Computed values

Formula & System & Method & Remark & Shortest bond length between an F atom of the adsorbate and an Ta atom of the surface [Å] \\
\hline
atomic F adsorbed on θ-TaN(0001), with a full layer of NH in the places of the next N & adsorbate density 1.12 nm^-2 & rev-vdW-DF2 & an idealized termination; at best metastable, as a reacted form is lower in r2SCAN+rVV10; a bond of the surface opens & 1.94 \\